Relaxed structures from a DFT study of B substituting for Si at the coincidence interface of C54 TiSi2(001) with bcc Ta(110)

They can include metastable forms and reference structures, such as a clean host or a free molecule. Learned potentials proposed many of the starting structures, and made any amorphous part.

A periodic cell (BSi71Ta60Ti36), relaxed in r2SCAN with the first 33 atoms held:
168
Lattice="7.1153 4.1324 0 -7.2 12.3972 0 -0.6965 -0.1469 22.2986" pbc="T T T"
Ta 2.035 4.507 18.835
Ta 0.564 1.54 19.219
Ta -2.115 6.433 19.221
Ta 0.659 7.025 19.24
Ta 3.507 7.469 19.218
Ta -0.79 9.544 19.167
Ta -2.353 11.867 19.162
Ta -3.794 14.383 19.241
Ta -1.022 14.981 19.207
Ta -0.773 4.052 19.287
Ta 4.842 4.965 19.277
Ta -3.633 8.828 19.296
Ta 0.491 12.584 19.294
Ta 2.095 10.055 19.424
Ta -5.242 11.346 19.424
Si 4.44 3.232 21.324
Si -0.367 5.791 21.334
Si -2.848 10.268 21.32
Si -0.292 11.151 21.319
Si 2.057 1.671 21.457
Si -0.278 2.968 21.527
Ti 2.036 4.512 21.451
Si 4.355 6.055 21.519
Si -3.042 7.256 21.472
Si 2.013 7.353 21.452
Si -0.079 14.169 21.454
Ti -0.282 0.277 21.595
Ti -2.762 4.611 21.595
Ti -0.439 8.493 21.567
Ti -2.695 12.928 21.564
Ti -5.122 8.642 21.68
Si 1.973 9.988 21.915
Si -5.097 11.433 21.916
Si 3.984 3.985 1.294
Si 1.493 5.317 1.296
Ti -0.852 6.705 1.338
Ti -0.868 15.008 1.318
Ti 1.579 2.566 1.394
Si -0.769 3.961 1.381
Si 6.245 5.355 1.374
Ti 3.896 6.746 1.39
Si 1.542 8.115 1.372
Si -0.922 9.443 1.378
Si -0.794 12.27 1.361
Si -3.266 13.595 1.385
Si -3.198 8.122 1.492
Si 3.908 9.46 1.523
Ti -3.155 10.835 1.536
Ti 1.436 10.877 1.53
Si -5.629 12.256 1.526
Si 1.472 13.594 1.483
Ti -0.814 2.586 3.546
Ti 3.953 2.603 3.513
Si 1.599 3.993 3.494
Si 6.369 3.979 3.513
Si -0.875 5.325 3.533
Si 3.894 5.31 3.479
Ti 1.536 6.705 3.49
Si -0.807 8.116 3.529
Ti -0.839 10.861 3.546
Si -0.877 13.608 3.5
Si 1.544 1.224 3.593
Ti -3.203 6.718 3.625
Si 3.953 8.094 3.585
Si 1.507 9.426 3.575
Ti -5.579 10.852 3.622
Si -3.187 12.274 3.593
Si 1.573 12.257 3.617
Si -3.238 9.452 3.651
Si 2.708 3.234 5.642
Ti 0.37 4.617 5.643
Ti 5.109 4.659 5.63
Si 2.772 6.03 5.586
Si 0.345 7.412 5.643
Si -2.018 14.271 5.632
Si 0.407 1.911 5.716
Si -2.047 3.264 5.717
Si -4.42 7.428 5.732
Ti 2.741 8.787 5.706
Si 0.406 10.193 5.686
Si -6.855 11.543 5.689
Si -2.064 11.517 5.726
Ti -4.427 12.906 5.709
Ti 0.334 12.938 5.687
Si -1.963 6.028 5.769
Ti -1.991 8.786 5.76
Si -4.35 10.185 5.771
Si 5.169 3.228 7.677
Ti 2.626 4.653 7.731
Si 0.348 6.012 7.67
Si 2.775 1.909 7.833
Si 5.122 6.018 7.798
Si 2.658 7.294 7.762
Ti 0.422 8.822 7.848
Si 2.773 10.224 7.813
Si 0.336 11.538 7.802
Si 0.494 14.299 7.819
Ti 0.396 0.49 7.879
Si 0.237 3.249 7.885
Si -1.86 7.393 7.896
Ti -4.32 8.788 7.91
Si -1.899 10.193 7.935
Si -4.374 11.561 7.909
Ti -2.009 12.957 7.875
Ti -2.064 4.646 7.973
Si 3.94 3.874 9.577
B 1.204 13.501 9.594
Si 2.35 8.57 9.78
Ti 1.415 2.259 9.94
Ti 3.838 6.524 9.912
Ti -0.216 6.805 9.927
Ti 1.595 11.028 9.95
Ti -0.872 14.96 9.863
Ti -2.904 11.245 10.017
Si 6.033 5.182 10.063
Si -2.86 6.904 10.07
Si -5.574 11.9 10.109
Si -0.506 12.417 10.134
Si -3.284 13.862 10.144
Si -0.806 4.004 10.213
Si -0.676 9.453 10.195
Si 1.741 4.812 10.363
Si -3.989 9.008 10.472
Ta -2.995 4.915 11.939
Ta -6.021 9.75 11.976
Ta 4.145 3.581 12.074
Ta -1.515 2.454 12.225
Ta -1.568 7.933 12.237
Ta 1.23 8.575 12.167
Ta -7.273 12.364 12.243
Ta -4.493 12.926 12.242
Ta -0.16 5.509 12.346
Ta -0.25 10.968 12.295
Ta -1.715 13.417 12.288
Ta 1.3 3.104 12.425
Ta 2.663 6.148 12.374
Ta -4.399 7.317 12.422
Ta -3.111 10.345 12.515
Ta 4.866 5.071 14.531
Ta 0.579 1.434 14.608
Ta -0.837 3.975 14.584
Ta 2.046 4.531 14.593
Ta -2.269 6.42 14.566
Ta 0.589 7.053 14.583
Ta 3.473 7.612 14.553
Ta -0.883 9.474 14.633
Ta 1.945 10.01 14.631
Ta -5.222 11.347 14.586
Ta 0.513 12.491 14.6
Ta -3.759 14.428 14.558
Ta -0.936 14.97 14.563
Ta -3.752 8.88 14.684
Ta -2.343 11.961 14.656
Ta 2.781 6.097 16.832
Ta -1.521 2.443 16.897
Ta 1.292 2.932 16.852
Ta 4.169 3.536 16.856
Ta -2.94 4.935 16.887
Ta -0.122 5.501 16.876
Ta -1.541 7.945 16.899
Ta 1.318 8.56 16.916
Ta -3.054 10.413 16.928
Ta -0.151 11.006 16.921
Ta -7.321 12.34 16.877
Ta -4.488 12.851 16.917
Ta -1.634 13.469 16.877
Ta -4.428 7.388 16.969
Ta -5.881 9.875 16.954

A periodic cell (BSi71Ta60Ti36), relaxed in r2SCAN with the first 33 atoms held:
168
Lattice="7.1153 4.1324 0 -7.2 12.3972 0 -0.6965 -0.1469 22.2986" pbc="T T T"
Ta 2.035 4.507 18.835
Ta 0.564 1.54 19.219
Ta -2.115 6.433 19.221
Ta 0.659 7.025 19.24
Ta 3.507 7.469 19.218
Ta -0.79 9.544 19.167
Ta -2.353 11.867 19.162
Ta -3.794 14.383 19.241
Ta -1.022 14.981 19.207
Ta -0.773 4.052 19.287
Ta 4.842 4.965 19.277
Ta -3.633 8.828 19.296
Ta 0.491 12.584 19.294
Ta 2.095 10.055 19.424
Ta -5.242 11.346 19.424
Si 4.44 3.232 21.324
Si -0.367 5.791 21.334
Si -2.848 10.268 21.32
Si -0.292 11.151 21.319
Si 2.057 1.671 21.457
Si -0.278 2.968 21.527
Ti 2.036 4.512 21.451
Si 4.355 6.055 21.519
Si -3.042 7.256 21.472
Si 2.013 7.353 21.452
Si -0.079 14.169 21.454
Ti -0.282 0.277 21.595
Ti -2.762 4.611 21.595
Ti -0.439 8.493 21.567
Ti -2.695 12.928 21.564
Ti -5.122 8.642 21.68
Si 1.973 9.988 21.915
Si -5.097 11.433 21.916
Si 3.974 3.988 1.308
Si 1.481 5.313 1.298
Ti -0.865 6.702 1.335
Ti -0.878 15.01 1.316
Ti 1.569 2.566 1.398
Si -0.778 3.956 1.384
Si 6.232 5.356 1.373
Ti 3.883 6.738 1.396
Si 1.529 8.108 1.376
Si -0.932 9.444 1.372
Si -0.805 12.274 1.365
Si -3.275 13.602 1.387
Si -3.211 8.122 1.49
Si 3.9 9.451 1.519
Ti -3.164 10.838 1.537
Ti 1.423 10.873 1.522
Si -5.636 12.262 1.523
Si 1.459 13.592 1.472
Ti 3.915 2.606 3.532
Si 1.58 3.994 3.508
Si 6.318 3.986 3.507
Si -0.897 5.319 3.53
Si 3.859 5.31 3.503
Ti 1.519 6.698 3.494
Si -0.834 8.118 3.52
Ti -0.864 10.864 3.54
Si -0.927 13.618 3.504
Si 1.509 1.224 3.596
Ti -0.845 2.587 3.551
Ti -3.219 6.712 3.608
Si 3.929 8.098 3.59
Si -3.256 9.45 3.648
Si 1.484 9.422 3.57
Ti -5.613 10.852 3.606
Si -3.22 12.276 3.597
Si 1.551 12.258 3.596
Ti 0.328 4.605 5.648
Si 2.721 6.022 5.648
Si 0.308 7.402 5.617
Si 0.364 1.914 5.723
Si 2.658 3.246 5.689
Ti 5.069 4.65 5.654
Si -4.442 7.408 5.69
Si 5.023 7.383 5.714
Ti 2.698 8.771 5.719
Si -4.393 10.194 5.731
Si 0.365 10.195 5.669
Si -2.096 11.526 5.723
Si -6.89 11.577 5.656
Ti -4.468 12.916 5.714
Ti 0.298 12.932 5.658
Si -2.058 14.304 5.666
Si -1.981 6.017 5.774
Ti -2.021 8.764 5.776
Si 0.299 6.047 7.623
Si 0.237 14.361 7.69
Si 4.932 3.288 7.8
Si 5.069 6.024 7.799
Si 2.584 7.296 7.83
Ti -4.249 8.769 7.809
Ti 0.397 8.84 7.788
Si 2.757 10.245 7.803
Si 0.342 11.563 7.803
Ti 0.322 0.497 7.878
Si 2.702 1.892 7.874
Si 0.213 3.256 7.904
Ti 2.62 4.65 7.859
Si -1.898 10.215 7.916
Si -4.446 11.545 7.874
Ti -2.075 12.957 7.879
Ti -2.145 4.623 7.985
Si -1.961 7.299 8.029
B 4.139 4.053 9.571
Si -5.657 9.567 9.584
Si 2.715 8.767 9.811
Ti 0.701 6.957 9.864
Ti 1.583 11.038 9.948
Ti -0.924 14.986 9.861
Ti 1.285 2.229 9.985
Ti 3.823 6.487 9.955
Ti -3.09 11.122 9.976
Si 5.933 5.13 10.101
Si -5.621 11.985 10.134
Si -0.609 12.364 10.076
Si -3.323 13.903 10.093
Si -0.926 3.871 10.194
Si -0.614 9.417 10.191
Si -1.841 6.197 10.268
Si 2.088 4.633 10.431
Si -3.52 8.6 10.388
Ta 4.236 3.662 11.898
Ta 1.32 8.581 12.149
Ta -5.869 9.824 12.086
Ta -2.935 4.827 12.171
Ta -0.092 5.481 12.239
Ta -1.464 7.88 12.234
Ta -4.427 12.886 12.235
Ta -1.661 13.435 12.239
Ta -1.463 2.418 12.279
Ta -0.189 10.982 12.259
Ta -7.222 12.371 12.273
Ta 2.708 6.13 12.44
Ta -4.361 7.292 12.418
Ta 1.392 3.088 12.475
Ta -3.006 10.285 12.459
Ta 4.896 5.05 14.546
Ta -3.712 14.419 14.536
Ta 0.61 1.423 14.631
Ta -0.792 3.969 14.598
Ta 2.061 4.521 14.611
Ta -2.225 6.42 14.586
Ta 0.615 7.026 14.565
Ta 3.512 7.601 14.614
Ta -0.848 9.464 14.61
Ta 1.978 10.007 14.636
Ta -5.174 11.347 14.585
Ta -2.313 11.958 14.618
Ta 0.548 12.49 14.586
Ta -0.898 14.964 14.557
Ta -3.731 8.892 14.656
Ta 2.8 6.085 16.849
Ta -1.506 2.432 16.915
Ta 1.31 2.927 16.857
Ta 4.188 3.52 16.857
Ta -2.925 4.937 16.905
Ta -0.107 5.499 16.88
Ta -1.52 7.947 16.893
Ta 1.328 8.563 16.917
Ta -3.034 10.411 16.911
Ta -0.138 11.008 16.908
Ta -7.311 12.332 16.885
Ta -4.473 12.846 16.914
Ta -1.623 13.461 16.863
Ta -4.412 7.394 16.964
Ta -5.863 9.871 16.951

A periodic cell (BSi71Ta60Ti36), relaxed in r2SCAN with the first 33 atoms held:
168
Lattice="7.1153 4.1324 0 -7.2 12.3972 0 -0.6965 -0.1469 22.2986" pbc="T T T"
Ta 2.035 4.507 18.835
Ta 0.564 1.54 19.219
Ta -2.115 6.433 19.221
Ta 0.659 7.025 19.24
Ta 3.507 7.469 19.218
Ta -0.79 9.544 19.167
Ta -2.353 11.867 19.162
Ta -3.794 14.383 19.241
Ta -1.022 14.981 19.207
Ta -0.773 4.052 19.287
Ta 4.842 4.965 19.277
Ta -3.633 8.828 19.296
Ta 0.491 12.584 19.294
Ta 2.095 10.055 19.424
Ta -5.242 11.346 19.424
Si 4.44 3.232 21.324
Si -0.367 5.791 21.334
Si -2.848 10.268 21.32
Si -0.292 11.151 21.319
Si 2.057 1.671 21.457
Si -0.278 2.968 21.527
Ti 2.036 4.512 21.451
Si 4.355 6.055 21.519
Si -3.042 7.256 21.472
Si 2.013 7.353 21.452
Si -0.079 14.169 21.454
Ti -0.282 0.277 21.595
Ti -2.762 4.611 21.595
Ti -0.439 8.493 21.567
Ti -2.695 12.928 21.564
Ti -5.122 8.642 21.68
Si 1.973 9.988 21.915
Si -5.097 11.433 21.916
Si 3.983 4.015 1.296
Si 1.486 5.345 1.288
Ti -0.86 6.726 1.339
Ti -0.874 15.031 1.318
Ti 1.577 2.591 1.384
Si -0.767 3.988 1.374
Si 6.237 5.38 1.365
Ti 3.89 6.767 1.392
Si 1.533 8.137 1.376
Si -0.933 9.474 1.362
Si -0.804 12.296 1.367
Si -3.278 13.614 1.374
Si -3.208 8.149 1.496
Si 3.903 9.483 1.522
Ti -3.163 10.867 1.546
Ti 1.427 10.897 1.518
Si -5.63 12.279 1.516
Si 1.463 13.614 1.471
Ti -0.856 2.626 3.528
Ti 3.924 2.627 3.493
Si 1.562 4.017 3.483
Si 6.315 4.012 3.507
Si -0.89 5.347 3.542
Si 3.861 5.343 3.496
Ti 1.522 6.734 3.486
Si -0.845 8.153 3.517
Ti -0.88 10.897 3.542
Si -0.937 13.64 3.5
Si 1.529 1.255 3.568
Ti -3.217 6.743 3.62
Si 3.932 8.138 3.588
Si 1.479 9.46 3.569
Ti -5.628 10.884 3.602
Si -3.239 12.316 3.619
Si 1.543 12.287 3.593
Si -3.272 9.487 3.653
Si 0.264 1.833 5.596
Si 2.777 3.407 5.55
Si 2.724 6.103 5.634
Si 0.306 7.469 5.595
Si -2.098 3.293 5.733
Ti 0.35 4.591 5.658
Ti 5.067 4.701 5.685
Si -4.45 7.458 5.695
Ti 2.695 8.82 5.719
Si 0.36 10.239 5.671
Si -4.409 10.272 5.73
Si -6.896 11.601 5.656
Si -2.098 11.583 5.725
Ti 0.297 12.979 5.654
Si -2.076 14.359 5.695
Si -1.97 6.045 5.799
Ti -2.036 8.803 5.775
Ti -4.491 13.079 5.763
B 1.567 2.581 6.938
Si 0.282 6.098 7.574
Si 0.248 14.409 7.679
Si 4.823 3.235 7.796
Ti 2.572 4.716 7.773
Si 5.048 6.069 7.847
Si 2.566 7.372 7.832
Ti -4.272 8.841 7.805
Ti 0.363 8.876 7.794
Si 2.748 10.298 7.809
Si 0.316 11.591 7.791
Ti 0.242 0.568 7.909
Si -1.915 10.269 7.906
Si -4.479 11.701 7.852
Ti -2.045 12.965 7.891
Ti -2.099 4.652 8.039
Si 0.14 3.329 8.143
Si -1.969 7.349 8.052
Ti 2.546 2.162 9.024
Si -5.758 9.486 9.594
Si 2.608 8.848 9.823
Ti 0.589 6.916 9.851
Ti -3.223 11.114 9.921
Ti 1.551 11.094 9.948
Ti -0.857 14.941 9.867
Si 5.392 4.831 10.035
Ti 3.753 6.691 9.986
Si -5.659 11.89 10.129
Si -0.725 12.304 10.144
Si -0.579 9.413 10.225
Si -0.961 4.015 10.342
Si 2.086 4.579 10.325
Si 0.453 1.637 10.381
Si -2.029 6.314 10.373
Si -3.523 8.626 10.383
Si -2.85 13.61 10.378
Ta 4.195 3.456 12.038
Ta -5.762 9.778 12.125
Ta -1.488 2.315 12.222
Ta -2.919 4.761 12.218
Ta 1.369 8.497 12.163
Ta -4.456 12.859 12.229
Ta 1.367 2.996 12.279
Ta -0.052 5.456 12.251
Ta -1.411 7.899 12.289
Ta -0.095 10.931 12.317
Ta -7.296 12.233 12.299
Ta 2.745 5.99 12.413
Ta -4.271 7.229 12.372
Ta -2.946 10.295 12.436
Ta -1.501 13.374 12.454
Ta 4.889 4.997 14.548
Ta -3.717 14.37 14.543
Ta 0.616 1.413 14.579
Ta -0.778 3.923 14.573
Ta 2.064 4.454 14.567
Ta -2.192 6.372 14.608
Ta 0.642 6.981 14.577
Ta 3.517 7.54 14.605
Ta -0.799 9.43 14.64
Ta 2.026 9.968 14.632
Ta -5.142 11.322 14.592
Ta 0.609 12.46 14.627
Ta -0.875 14.948 14.643
Ta -3.68 8.86 14.658
Ta -2.296 11.893 14.675
Ta 1.308 2.909 16.839
Ta 2.809 6.056 16.838
Ta -1.501 2.416 16.909
Ta 4.18 3.496 16.86
Ta -2.911 4.912 16.91
Ta -0.094 5.471 16.875
Ta -1.5 7.923 16.901
Ta 1.35 8.54 16.927
Ta -3.017 10.391 16.921
Ta -0.107 10.984 16.926
Ta -7.305 12.328 16.885
Ta -4.467 12.839 16.917
Ta -1.607 13.438 16.899
Ta -4.389 7.378 16.965
Ta -5.842 9.864 16.961

A periodic cell (Si72Ta60Ti36), relaxed in r2SCAN with the first 33 atoms held:
168
Lattice="7.1153 4.1324 0 -7.2 12.3972 0 -0.6965 -0.1469 22.2986" pbc="T T T"
Ta 2.035 4.507 18.835
Ta 0.564 1.54 19.219
Ta -2.115 6.433 19.221
Ta 0.659 7.025 19.24
Ta 3.507 7.469 19.218
Ta -0.79 9.544 19.167
Ta -2.353 11.867 19.162
Ta -3.794 14.383 19.241
Ta -1.022 14.981 19.207
Ta -0.773 4.052 19.287
Ta 4.842 4.965 19.277
Ta -3.633 8.828 19.296
Ta 0.491 12.584 19.294
Ta 2.095 10.055 19.424
Ta -5.242 11.346 19.424
Si 4.44 3.232 21.324
Si -0.367 5.791 21.334
Si -2.848 10.268 21.32
Si -0.292 11.151 21.319
Si 2.057 1.671 21.457
Si -0.278 2.968 21.527
Ti 2.036 4.512 21.451
Si 4.355 6.055 21.519
Si -3.042 7.256 21.472
Si 2.013 7.353 21.452
Si -0.079 14.169 21.454
Ti -0.282 0.277 21.595
Ti -2.762 4.611 21.595
Ti -0.439 8.493 21.567
Ti -2.695 12.928 21.564
Ti -5.122 8.642 21.68
Si 1.973 9.988 21.915
Si -5.097 11.433 21.916
Si 3.974 3.999 1.301
Si 1.482 5.326 1.293
Ti -0.864 6.71 1.329
Ti -0.88 15.02 1.317
Ti 1.57 2.575 1.393
Si -0.775 3.969 1.382
Si 6.233 5.366 1.372
Ti 3.886 6.749 1.395
Si 1.53 8.116 1.373
Si -0.933 9.455 1.358
Si -0.807 12.289 1.363
Si -3.277 13.61 1.372
Si -3.213 8.127 1.488
Si 3.899 9.458 1.522
Ti -3.162 10.846 1.53
Ti 1.422 10.883 1.515
Si -5.636 12.267 1.521
Si 1.46 13.604 1.472
Ti -0.853 2.598 3.545
Ti 3.911 2.616 3.505
Si 1.572 4.011 3.489
Si 6.312 4.004 3.516
Si -0.903 5.33 3.528
Si 3.857 5.313 3.502
Ti 1.522 6.71 3.487
Si -0.842 8.124 3.507
Ti -0.873 10.876 3.526
Si -0.947 13.634 3.505
Si 1.495 1.234 3.587
Ti -3.224 6.722 3.611
Si 3.937 8.107 3.595
Si 1.484 9.434 3.559
Si -3.27 9.469 3.635
Ti -5.632 10.868 3.608
Si -3.23 12.297 3.575
Si 1.537 12.268 3.593
Si 2.667 3.278 5.642
Ti 0.335 4.625 5.64
Si 2.73 6.062 5.635
Si 0.304 7.436 5.595
Si 0.356 10.212 5.646
Si 0.362 1.934 5.717
Si -2.07 3.263 5.748
Ti 5.063 4.674 5.682
Si -4.459 7.415 5.689
Ti -2.039 8.768 5.742
Ti 2.698 8.791 5.712
Si -4.416 10.199 5.718
Si -6.892 11.606 5.68
Si -2.113 11.55 5.682
Ti -4.473 12.948 5.698
Ti 0.28 12.953 5.652
Si -2.093 14.37 5.682
Si -1.979 6.023 5.784
Si 0.291 6.084 7.607
Si 0.22 14.37 7.705
Si 2.633 1.984 7.763
Ti 2.613 4.724 7.79
Si 2.569 7.37 7.841
Ti -4.279 8.769 7.798
Ti 0.352 8.873 7.756
Si -1.927 10.234 7.839
Si 2.754 10.251 7.817
Si -4.484 11.561 7.843
Si 0.285 11.563 7.781
Ti -2.101 12.951 7.839
Si 0.25 3.217 7.878
Si 5.003 3.333 7.858
Si 5.088 6.028 7.867
Ti 0.306 0.534 7.963
Ti -2.092 4.632 8.022
Si -1.981 7.327 8.028
Si -5.737 9.417 9.609
Ti 0.555 7.103 9.822
Si 2.742 8.825 9.848
Ti 3.355 3.063 9.901
Ti -3.237 10.838 9.877
Ti 1.485 10.978 9.939
Ti -0.899 14.858 9.918
Ti 3.781 6.572 9.982
Si 5.56 4.826 10.094
Si -5.617 11.806 10.14
Si -0.737 12.258 10.119
Si -0.722 9.456 10.206
Si -2.967 13.236 10.163
Si 0.848 1.697 10.276
Si -0.917 3.913 10.268
Si 1.684 4.871 10.313
Si -1.961 6.237 10.324
Si -3.514 8.413 10.32
Ta -5.797 9.81 12.125
Ta -1.459 2.366 12.249
Ta -2.924 4.779 12.22
Ta -0.113 5.486 12.238
Ta 1.321 8.563 12.16
Ta -4.43 12.91 12.223
Ta 1.404 3.096 12.286
Ta 4.31 3.685 12.284
Ta -1.475 7.899 12.259
Ta -0.167 10.959 12.327
Ta -7.204 12.324 12.273
Ta 2.707 6.082 12.414
Ta -4.344 7.236 12.393
Ta -2.995 10.291 12.423
Ta -1.583 13.475 12.363
Ta 0.639 1.451 14.593
Ta -0.78 3.955 14.586
Ta 2.067 4.506 14.589
Ta 4.917 5.05 14.58
Ta -2.214 6.395 14.602
Ta 0.62 7.012 14.573
Ta 3.509 7.573 14.61
Ta -3.705 8.881 14.639
Ta -0.833 9.449 14.628
Ta 1.993 9.986 14.634
Ta -5.14 11.353 14.589
Ta -2.296 11.934 14.627
Ta 0.583 12.476 14.614
Ta -3.721 14.408 14.58
Ta -0.866 14.969 14.626
Ta 1.308 2.924 16.845
Ta -1.498 2.429 16.916
Ta 4.192 3.513 16.878
Ta -2.92 4.929 16.91
Ta -0.102 5.49 16.871
Ta 2.8 6.083 16.855
Ta -1.512 7.936 16.897
Ta 1.337 8.554 16.927
Ta -3.024 10.404 16.907
Ta -0.119 10.995 16.922
Ta -7.287 12.334 16.901
Ta -4.46 12.847 16.92
Ta -1.603 13.448 16.895
Ta -4.401 7.391 16.964
Ta -5.85 9.873 16.954

A periodic cell (BSi71Ta60Ti36), relaxed in r2SCAN with the first 33 atoms held:
168
Lattice="7.1153 4.1324 0 -7.2 12.3972 0 -0.6965 -0.1469 22.2986" pbc="T T T"
Ta 2.035 4.507 18.835
Ta 0.564 1.54 19.219
Ta -2.115 6.433 19.221
Ta 0.659 7.025 19.24
Ta 3.507 7.469 19.218
Ta -0.79 9.544 19.167
Ta -2.353 11.867 19.162
Ta -3.794 14.383 19.241
Ta -1.022 14.981 19.207
Ta -0.773 4.052 19.287
Ta 4.842 4.965 19.277
Ta -3.633 8.828 19.296
Ta 0.491 12.584 19.294
Ta 2.095 10.055 19.424
Ta -5.242 11.346 19.424
Si 4.44 3.232 21.324
Si -0.367 5.791 21.334
Si -2.848 10.268 21.32
Si -0.292 11.151 21.319
Si 2.057 1.671 21.457
Si -0.278 2.968 21.527
Ti 2.036 4.512 21.451
Si 4.355 6.055 21.519
Si -3.042 7.256 21.472
Si 2.013 7.353 21.452
Si -0.079 14.169 21.454
Ti -0.282 0.277 21.595
Ti -2.762 4.611 21.595
Ti -0.439 8.493 21.567
Ti -2.695 12.928 21.564
Ti -5.122 8.642 21.68
Si 1.973 9.988 21.915
Si -5.097 11.433 21.916
Si 3.98 3.999 1.299
Si 1.486 5.322 1.3
Ti -0.853 6.711 1.338
Ti -0.869 15.022 1.31
Ti 1.577 2.586 1.406
Si -0.765 3.964 1.381
Si 6.243 5.367 1.371
Ti 3.894 6.752 1.393
Si 1.543 8.122 1.368
Si -0.924 9.453 1.369
Si -0.799 12.281 1.352
Si -3.268 13.612 1.382
Si -3.194 8.135 1.482
Si 3.91 9.462 1.517
Ti -3.155 10.847 1.536
Ti 1.432 10.888 1.516
Si -5.63 12.278 1.521
Si 1.472 13.608 1.47
Ti 3.92 2.622 3.514
Si 1.566 4.021 3.538
Si 6.335 3.997 3.496
Si 3.863 5.32 3.49
Ti 1.539 6.715 3.484
Si -0.811 8.112 3.536
Ti -0.844 10.881 3.527
Si -0.895 13.63 3.48
Si 1.517 1.244 3.596
Ti -0.837 2.596 3.551
Si -0.853 5.334 3.552
Ti -3.199 6.732 3.597
Si 3.956 8.104 3.583
Si 1.508 9.449 3.559
Ti -5.591 10.868 3.601
Si -3.204 12.291 3.584
Si 1.574 12.277 3.586
Si -3.223 9.46 3.651
Ti 5.095 4.686 5.626
Si 2.748 6.052 5.633
Si 0.447 7.493 5.59
Si -6.859 11.606 5.646
Ti 0.319 12.952 5.641
Si -2.046 14.28 5.613
Si 0.381 1.963 5.726
Si -2.057 3.275 5.726
Si 2.692 3.263 5.659
Si -2.02 5.965 5.677
Si -4.423 7.443 5.688
Ti 2.739 8.822 5.706
Si -4.365 10.207 5.731
Si 0.391 10.233 5.654
Si -2.074 11.531 5.706
Ti -4.443 12.932 5.702
Ti 0.354 4.729 5.76
Ti -1.981 8.757 5.782
B -0.653 6.657 7.063
Si 5.144 3.241 7.647
Si 0.292 14.375 7.679
Si 2.751 1.92 7.842
Ti 2.577 4.66 7.768
Si 5.063 6.037 7.803
Si 2.543 7.309 7.767
Ti -4.24 8.79 7.824
Ti 0.377 8.87 7.763
Si 2.793 10.275 7.803
Si 0.348 11.583 7.792
Ti 0.354 0.538 7.869
Si 0.224 3.305 7.924
Si -1.896 10.245 7.909
Si -4.445 11.558 7.871
Ti -2.048 12.954 7.858
Ti -2.111 4.668 7.981
Si -2.029 7.48 8.271
Si 3.954 3.824 9.563
Ti 0.452 6.865 9.584
Si -5.684 9.564 9.6
Si 2.57 8.727 9.768
Ti 3.759 6.508 9.922
Ti 1.567 11.044 9.945
Ti -0.907 14.978 9.857
Ti 1.414 2.268 9.964
Ti -3.115 11.089 9.973
Si 6.023 5.197 10.077
Si -5.645 12.009 10.141
Si -0.65 12.358 10.08
Si -3.256 13.764 10.136
Si -0.926 3.857 10.191
Si -0.615 9.399 10.173
Si -1.95 6.157 10.321
Si 1.844 4.74 10.436
Si -3.568 8.612 10.415
Ta 4.149 3.548 12.076
Ta 1.277 8.529 12.116
Ta -5.869 9.825 12.106
Ta -3.001 4.789 12.171
Ta -0.143 5.487 12.228
Ta -1.491 7.889 12.234
Ta -1.509 2.403 12.276
Ta -0.193 10.956 12.254
Ta -7.273 12.346 12.28
Ta -4.453 12.884 12.266
Ta -1.648 13.421 12.288
Ta 2.694 6.089 12.436
Ta -4.38 7.268 12.416
Ta 1.311 3.074 12.468
Ta -3.025 10.284 12.473
Ta 0.589 1.412 14.634
Ta -0.824 3.957 14.599
Ta 2.044 4.503 14.608
Ta 4.872 5.037 14.561
Ta -2.244 6.404 14.584
Ta 0.589 7.018 14.553
Ta 3.48 7.583 14.608
Ta -0.857 9.451 14.608
Ta 1.96 9.99 14.63
Ta -5.183 11.338 14.597
Ta -2.319 11.941 14.637
Ta 0.541 12.476 14.593
Ta -3.738 14.402 14.563
Ta -0.913 14.952 14.588
Ta -3.741 8.877 14.66
Ta 2.783 6.079 16.844
Ta -1.518 2.429 16.917
Ta 1.293 2.923 16.859
Ta 4.177 3.512 16.866
Ta -2.936 4.93 16.901
Ta -0.12 5.492 16.876
Ta -1.529 7.939 16.889
Ta 1.319 8.554 16.911
Ta -3.038 10.403 16.917
Ta -0.14 10.997 16.909
Ta -7.316 12.327 16.892
Ta -4.478 12.842 16.923
Ta -1.623 13.452 16.877
Ta -4.419 7.386 16.966
Ta -5.866 9.866 16.956
